Simulation summary

Si-doped AlAs (F-43m, 6.25% of As sites substituted, 1.4×10²¹ cm⁻³), periodic dopants in the neutral charge state, lattice vectors of the r2SCAN-relaxed undoped host / r2SCAN (remark: not checked against measurements) / Δ(E_VBM − EF) on switching on spin-orbit coupling for the pristine host in the rigid-band approximation (RBA) at the same p-type carrier density: 0.087 eV
Se-doped GaP (F-43m, 6.25% of P sites substituted, 1.5×10²¹ cm⁻³), periodic dopants in the neutral charge state, lattice vectors of the r2SCAN-relaxed undoped host / r2SCAN (remark: not checked against measurements) / spin-orbit correction to the Fermi energy measured from the conduction band minimum of the undoped host with rigid bands at the same electron density: 0.000 eV
In₂O₃ (Ia-3) doped with bromine to 4.8×10²⁰ cm⁻³ (1.04% of the oxygen sites), periodic dopants in the neutral charge state, lattice vectors of the r2SCAN-relaxed undoped host / r2SCAN (remark: not checked against measurements) / spin-orbit correction to the Fermi energy measured from the conduction band minimum of the undoped host with rigid bands at the same electron density: -0.001 eV
cubic SrTiO3 (Pm-3m) with La on 3.7% of the Sr sites (6.2×10²⁰ cm⁻³), periodic array of neutral dopants, at the undoped r2SCAN lattice / r2SCAN (remark: not checked against measurements; forms that distort the whole host were lower) / spin-orbit correction to the Fermi energy measured from the conduction band minimum of the undoped host with rigid bands at the same electron density: 0.009 eV
Na-doped ZnTe (F-43m, 6.25% of Zn sites substituted, 1.1×10²¹ cm⁻³), ordered neutral dopants, lattice constants fixed at pristine r2SCAN+rVV10 values / r2SCAN (remark: not checked against measurements) / Δ(E_VBM − EF) on switching on spin-orbit coupling for the pristine host in the rigid-band approximation (RBA) at the same p-type carrier density: 0.173 eV
substitutionally Al-doped w-CdSe (P6_3mc), Al on 6.25% of the Cd sites, 1.1×10²¹ cm⁻³, ordered neutral dopants, lattice constants fixed at pristine r2SCAN+rVV10 values / r2SCAN (remark: not checked against measurements) / spin-orbit correction to the Fermi energy measured from the conduction band minimum of the undoped host with rigid bands at the same electron density: 0.001 eV
rutile-phase GeO₂ (space group P42/mnm) with 4.17% of the Ge atoms replaced by W (1.5×10²¹ cm⁻³), periodic array of neutral dopants, at the undoped r2SCAN lattice, site symmetry mmm / r2SCAN (remark: not checked against measurements; another form is close in energy, and other methods may prefer it; dopant states pin the Fermi level, so the carrier count is an estimate) / spin-orbit correction to the Fermi energy measured from the conduction band minimum of the undoped host with rigid bands at the same electron density: 0.000 eV